Computed values

KVCl6 [F-43m, #216], vanadium-site W (W_V), 1 in every 4 substituted | B1WC (remark: doubtful) | calculated widest gap near the Fermi level: 0.569 eV
Be3Cd12As2Se13 [I-4], far pair | HSE06 | calculated widest gap near the Fermi level: 1.171 eV | calculated gap between filled and empty levels: 0.199 eV | net spin moment of the cell: 2 μB | largest spin moment on one atom: 0.273 μB
Si5C3Sn2 [Cm, #8] | MACE-MPA-0 (machine-learned potential) | volume: 16.3 Å³ per atom
La3RuTe [C2/m, #12] | PET-OMat-S (machine-learned potential) | lowest optical phonon at the zone centre (negative if imaginary): 37.64 cm⁻¹